Calculated properties

α-Al2O3 [R-3c, #167], silicon atom occupying an aluminum lattice site paired with a silicon atom occupying an aluminum lattice site, charge -1, spin 1/2, about C3 symmetry, nucleus: Si with 3 O at 1.79 Å and 1 Si at 2.15 Å, part of the defect and with the most spin by r2SCAN on HSE06 geometries (remark: this charge is never the stable one; the isotropic part lacks core polarization) → isotropic ²⁹Si hyperfine coupling a -1320 MHz, axial ²⁹Si hyperfine coupling b (A∥ = a + 2b) -58.2 MHz
amorphous In-Ga-Zn oxide (In:Ga:Zn = 1:3:2), O atom (bonded to 2 Ga and 1 Zn; 2.81 Å from the defect) at interstitial H (charge +1; as a hydroxyl; nearest metals Ga at 2.3 Å, Ga at 2.4 Å, Zn at 2.5 Å, Zn at 2.9 Å and Ga at 3.1 Å) by HSE06 on r2SCAN geometries (remark: such values missed their lab check; a learned potential made the glass; includes a lasting rearrangement of the glass) → quadrupole coupling C_Q of ¹⁷O 5.89 MHz
aqueous [Co(C10H12N2O8)(OH)]³⁻ ion, octahedral, quartet, ligand bound by 2 amine N and 3 carboxyl O; ligand, in any protonation state: ethylenediaminetetraacetate by B3LYP-D4/C-PCM with 12 explicit outer waters → mean bond length from Co to the ligand's carboxyl O 2.158 Å, mean bond length from Co to the ligand's amine N 2.216 Å, mean bond length from Co to hydroxide 2.004 Å, number of hydrogen bonds donated to the outer waters 0.00, number of hydrogen bonds accepted from the outer waters 13
substitutional Ag at the Σ5(210)[001] symmetric tilt grain boundary in fcc Cu, 1 Ag atom per 0.14 nm² of GB, loaded normal to the GB at 0 K, lateral dimensions fixed, 30-site bicrystal, minimum width 3.6 Å, GB spacing 12 Å, strain relative to the clean bicrystal length, tension positive by r²SCAN → normal stress (at 0% strain) -5.4 GPa, normal stress (at 3% strain) 0.5 GPa, normal stress (at 6% strain) 5.6 GPa, normal stress (at 9% strain) 9.5 GPa, normal stress (at 12% strain) 12.6 GPa, normal stress (at 15% strain) 14.8 GPa
alpha-GeSe, silver atom occupying a germanium lattice site by r2SCAN+rVV10 with HSE06 band edges (remark: a further charge may be stable; this method missed its lab check) → highest stable charge 0.00 e, lowest stable charge -1 e
2×1-reconstructed Si(100) surface with each dimer atom capped by a single hydrogen atom, reaction Si-H* + Zr(NMe2)4 → Si-NMe2* + ZrH(NMe2)3 (ligand's swap with surface hydrogen), cell area 1.18 nm² by r2SCAN+rVV10 → change in the cell's outward dipole (after the step, with any gaseous product gone, from the surface before the step) 0.19 e Å
cubic BAs [F-43m, #216], gold atom occupying a boron lattice site by DD-RSH-CAM → highest stable charge 1 e
reaction RuCp2* → Ru(Cp)* + (Cp)* on Ru(10-15) precovered with 8.9 NH per nm², supercell area of 1.69 nm² by harmonic transition-state theory on RPBE//rev-vdW-DF2 (remark: may be too fast, as any rise to the separated fragments isn't counted; the reactant is unbound in this method, so this means little) → log10 of the forward rate constant in s⁻¹ (200 °C) -25.6, log10 of the forward rate constant in s⁻¹ (300 °C) -19.1, log10 of the forward rate constant in s⁻¹ (400 °C) -14.6
4H-SiC, carbon interstitial paired with a phosphorus atom occupying a silicon lattice site, lowest-energy configuration for each charge state by HSE (remark: the spin is unsure; not checked against measurements) → change in formation energy at a hydrostatic volume change of -1.5% (charge +1, Fermi level at the valence band top) 230 meV, change in formation energy at a hydrostatic volume change of +1.5% (charge +1, Fermi level at the valence band top) -223 meV, change in formation energy at +2% biaxial strain in the (001) plane (charge +1, Fermi level at the valence band top) -407 meV, change in formation energy at -1% strain under uniaxial stress along [100] in the most favourable orientation (charge +1, Fermi level at the valence band top) 77 meV, change in formation energy at +1% strain under uniaxial stress along [100] in the most favourable orientation (charge +1, Fermi level at the valence band top) -107 meV
hexagonal Ge1 Hf1 Os1 [P-62m, #189] by r2SCAN+SOC (remark: not checked against measurements; the lattice has imaginary phonons at 295 K in one or more functionals) → ballistic conductance per area (across the (0001) plane) 0.754 ×10¹⁵ S/m², ballistic conductance per area (across the (10-10) plane) 0.222 ×10¹⁵ S/m², ballistic conductance per area (across the (11-20) plane) 0.221 ×10¹⁵ S/m², ballistic conductance per area (across the (10-11) plane) 0.656 ×10¹⁵ S/m², ballistic conductance per area (mean over all planes) 0.463 ×10¹⁵ S/m²
P on the Ru site at the coincidence interface between RuAl(110) and O-terminated α-quartz SiO2(0001), solute occupying the most open Ru site, one per 1.26 nm², surface cells matched 10:6, rotated by 0°, SiO2 strained 1.1% and -1% by r²SCAN (remark: not checked against measurements; an idealized interface, with no sites tried inside the SiO2; the partner has distorted; may not be fully relaxed; the host has moments that may be an artifact; the interface was relaxed in a higher electronic state) → segregation energy from a substitutional site in bulk RuAl (negative if bound) -2.98 eV
tetragonal O4 Si1 Zr1 [I41/amd, #141], oxygen-site vacancy paired with a phosphorus atom occupying a silicon lattice site, charge 0, spin 1/2, about Cs symmetry, nucleus: O with 1 Si at 1.63 Å and 2 Zr at 2.16 to 2.19 Å, 2.16 Å from the atom with the most spin by HSE → isotropic ¹⁷O hyperfine coupling a 7.96 MHz, axial ¹⁷O hyperfine coupling b (A∥ = a + 2b) -1.54 MHz, quadrupole coupling eQVzz/h of ¹⁷O -2.98 MHz, field-gradient asymmetry η 0.89, net spin on the atom (in its Voronoi cell) 0.060 electrons, net s spin on the atom (in its PAW sphere) -0.001 electrons
amorphous oxide with a metal composition of In:Ga:Zn = 3:2:1, O atom (bonded to 3 In and 1 Ga; 3.96 Å from the defect) at an O vacancy holding one H (charge -1; as H on metal; the missing O was bonded to 3 In; nearest metals In at 1.9 Å, In at 2.0 Å, In at 2.4 Å, In at 3.0 Å and Ga at 3.5 Å) by LAK on r2SCAN geometries (remark: such values missed their lab check; a learned potential made the glass; metals trap two of the electrons, and in HSE06 such forms are almost never as stable as charge +1) → quadrupole coupling C_Q of ¹⁷O 2.49 MHz
amorphous InGaZnO4 with a surface OH density of 6.9 nm⁻², C atom (bonded to H and 2 C, and to Zn of the surface) of intact adsorbed Pt(MeCp)Me3, adsorbed at a surface density of 0.86 × 10¹⁴ per cm² by r2SCAN+rVV10 (remark: one small patch, and a learned potential made the glass; the surface is metastable, as it has a lower form; partly dissociated, with a bond stretched by over 18%; a bond of the surface opens) → bond length C-H 1.09 Å, shortest bond length C-C 1.42 Å, longest bond length C-C 1.45 Å, bond length C-Zn (to the surface) 2.23 Å, height above the adsorbate-free surface's top heavy atom 0.9 Å
a-GaZnO (Ga:Zn = 5:1), O atom (bonded to 3 Ga; to 2 Ga without the defect; 2.85 Å from the defect) at interstitial H (charge -1; as a hydroxyl; nearest metals Ga at 2.4 Å, Ga at 2.6 Å, Ga at 2.7 Å, Zn at 3.0 Å and Ga at 3.2 Å) by HSE06 on r2SCAN geometries (remark: such values missed their lab check; a learned potential made the glass; metals trap two of the electrons) → quadrupole coupling C_Q of ¹⁷O 5.42 MHz
B-Nb2O5 [C2/c], Pb on Nb's site by r²SCAN → distance from the Pb atom to its nearest neighbour, O (charge +1) 2.09 Å, displacement of the Pb atom from the lattice site (charge +1) 0.11 Å, distance from the Pb atom to its nearest neighbour, O (charge -1) 2.05 Å, displacement of the Pb atom from the lattice site (charge -1) 0.05 Å, distance from the Pb atom to its nearest neighbour, O (charge -3) 2.28 Å, displacement of the Pb atom from the lattice site (charge -3) 0.41 Å
TaBr5 on the Si-terminated (10-12) surface of TaSi2 precovered with 6.5 I/nm², supercell area of 1.53 nm² by optB88-vdW//rev-vdW-DF2 (remark: the same calculation in rev-vdW-DF2 missed its lab check on clean surfaces; the surface itself rearranges; an adsorbed state may be short-lived; the search may have missed a lower arrangement of the layer) → adsorption energy (negative if bound) -0.76 eV
an O vacancy near the interface of SiO2 on Si(001), 5.9 Å into the amorphous SiO2 from interface 1, total charge 0, reaction: Si-Si + a free H atom → Si• + H-Si, or a bridge of H by HSE (remark: one path at one site in one model; an end point may not be fully relaxed; may include a change elsewhere in the stack; not checked against measurements) → energy of the final state relative to the neutral site alone and a free H atom -0.73 eV
O vacancy near the amorphous La2O3/amorphous SiO2 interface, 4.9 Å from interface 2 in a-La2O3, coordinated by 4 La by HSE (remark: one site in one model; shallow levels aren't counted; the defect moves or rebonds away from this site; a lower structure may be missing) → stable charge with the Fermi level at the VBM of amorphous La2O3 2 e, stable charge with the Fermi level at the CBM of amorphous La2O3 0.00 e
unsupported 6-cation-layer HfO2 (101) slab cleaved from the tetragonal P42/nmc phase, indexed on a 3.6 × 3.6 × 5.2 Å cell, with 2 H2O taken up on each face, doped with 2 Y for Hf and 1 O vacancy per 45 Å² cell, dopants in the outermost cation layer at the face with the lower vacuum level before doping by LDA on r2SCAN+rVV10 geometries (remark: the same calculation in r2SCAN+rVV10 missed its lab check; includes the doped film's leaving its phase; the doped film is only metastable with the dopants in the middle) → segregation energy from the film's middle (negative if favorable) -0.183 eV per Y
polar orthorhombic (Pca21) ZrO2 with Si on 3.12% of the cation sites and Ce on 3.12% of the cation sites, stress-free, one quasi-random Zr30SiCeO64 cell by HSE06 on r2SCAN+rVV10 geometries (remark: not checked against measurements) → computed band gap (counting any defect levels) 4.0 eV
amorphous SiO2 at a free-OH density of 1.4 nm⁻², top Si atom (originally bonded to 4 O) carrying 1 tfac (the surface has 1 H on its O atoms; tfac = trifluoroacetylacetonate), 1.45 nm² supercell by r2SCAN+rVV10 (remark: one patch of a glass that a learned potential made; the site is in a strained three-membered ring; the surface is metastable, as it has a lower form) → outward displacement of the Si atom -0.22 Å
fragmentation of surface-bound Rh(CH2CHCH2)(CO)2 into surface-bound Rh(CH2CHCH2)(CO) and CO on the (211) face of rhodium initially covered by 7.5 CO/nm², supercell area of 1.07 nm² by RPBE//rev-vdW-DF2 (remark: it binds differently on the clean surface) → energy of the transition state less that on the clean surface, both relative to the gas 3.86 eV
GaAlAs2 (P-4m2) with a substitutional Si concentration of 6.8×10²⁰/cm³ (6.25% of Al lattice sites), ordered alloy, periodic dopants in charge state q = 0, undoped lattice parameters from r2SCAN, w/o SOC by HSE06 on r2SCAN geometries (remark: this method missed its lab check) → computed change in the band gap on doping (between the host-like band edges) -0.031 eV